When the etch step *Al + *OH + HF(g) + H2O(g) → *Al-F + H2O(g) + H2O(g) (HF turning OH into H2O, with H2O as the proton's relay) on amorphous Al2O3 with 7.2 OH per nm² (1.11 nm² cell) is calculated with HSE06-D3(BJ)//r2SCAN+rVV10 (remark: not checked against measurements; a better way to the gas may need less; one patch of a glass that a learned potential made; the surface is metastable, as it has a lower form), the co-desorption energy of the two gaseous products is 0.99 eV.
When the etch step (*O)3Si(OH) + HF(g) + MeOH(g) → (*O)3SiF + CH3OH(g) + H2O(g) (HF replacing OH, with MeOH as the proton's relay) on a-SiO$_{2}$ with 4.1 OH/nm² (four-coordinate silicon site, initial bond distances to oxygen 1.59, 1.61, 1.64 and 1.65 Å, 1.45 nm² cell) is calculated with ωB97M-V//r2SCAN+rVV10 with a CCSD(T) cluster correction (remark: not checked against measurements; a better way to the gas may need less; one patch of a glass that a learned potential made; one site of one small amorphous model; the surface is metastable, as it has a lower form), the co-desorption energy of the two gaseous products is 0.79 eV.